First-principles data

crystal  symmetry  case  method  result
Pd5Ni7  -  (100) thin film, approximately 12 Å in thickness, {10-12}-oriented in the parent hexagonal frame, platinum in place of the outermost palladium  HSE06 hybrid DFT  electronic density of states near the Fermi level (within about 0.2 eV) 0.330 states/eV per atom; degree of spin polarisation around EF -31.28 %; maximum spin magnetic moment on a single atom 1.395 Bohr magnetons
rhombohedral Pt2AuSn4(10-11) slab  R-3m, No. 166  film thickness 11.3 Å  BEEF-vdW  electronic density of states near the Fermi level (within about 0.2 eV) 0.325 states/eV per atom
rhombohedral Sc4Au3In(11-20) slab  R-3m, No. 166  film thickness 4.8 Å  r2SCAN+SOC  electronic density of states near the Fermi level (within about 0.2 eV) 0.928 states/eV per atom
Mn5Ga6  Immm  (010) surface, 9.2 Å film  r2SCAN+rVV10  electronic density of states near the Fermi level (within about 0.2 eV) 0.520 states/eV per atom; degree of spin polarisation around EF -40.80 %; maximum spin magnetic moment on a single atom 4.155 Bohr magnetons
tetragonal MgRh2Al(110) slab  P4/mmm, No. 123  film thickness 4.2 Å  r2SCAN meta-GGA  electronic density of states near the Fermi level (within about 0.2 eV) 0.576 states/eV per atom
trigonal ditantalum carbide(10-10) slab  P-31m, No. 162  film thickness 10.9 Å  r2SCAN meta-GGA  electronic density of states near the Fermi level (within about 0.2 eV) 0.480 states/eV per atom
BaPd2Ga  P63/mmc  (10-10) surface, 11.4 Å film  mBEEF  electronic density of states near the Fermi level (within about 0.2 eV) 0.661 states/eV per atom
hexagonal ScAuIn  P-6m2, No. 187  -  MGGAC  electronic density of states near the Fermi level (within about 0.2 eV) 0.719 states/eV per atom; average band velocity magnitude at EF 4.431 10⁵ m/s
Pt3O4  Pm-3n  (111) surface, 8.1 Å film  r2SCAN meta-GGA  electronic density of states near the Fermi level (within about 0.2 eV) 0.811 states/eV per atom
monoclinic RbO8  C2/m, No. 12  -  r2SCAN meta-GGA  electronic density of states near the Fermi level (within about 0.2 eV) 0.346 states/eV per atom
Heusler NbCo2Al(110) slab  Fm-3m, No. 225  film thickness 4.2 Å  HSE06 hybrid DFT  electronic density of states near the Fermi level (within about 0.2 eV) 0.209 states/eV per atom; degree of spin polarisation around EF 6.67 %; maximum spin magnetic moment on a single atom 1.539 Bohr magnetons
hexagonal Hf4BiAsP2  P-6m2, No. 187  -  SG4  electronic density of states near the Fermi level (within about 0.2 eV) 0.218 states/eV per atom
LaSc2Ga4  Immm  -  vdW-DF2  electronic density of states near the Fermi level (within about 0.2 eV) 0.620 states/eV per atom
tetragonal CoNiCu(100) slab  P4/nmm, No. 129  film thickness 4.9 Å  DFT-LDA  electronic density of states near the Fermi level (within about 0.2 eV) 1.016 states/eV per atom; degree of spin polarisation around EF -64.36 %; maximum spin magnetic moment on a single atom 1.826 Bohr magnetons
tetragonal BaIr2As2  I4/mmm, No. 139  -  r2SCAN+rVV10+SOC  electronic density of states near the Fermi level (within about 0.2 eV) 0.524 states/eV per atom
MgScPtAu  F-43m  (110) surface, 11.5 Å film  r2SCAN+SOC  electronic density of states near the Fermi level (within about 0.2 eV) 0.522 states/eV per atom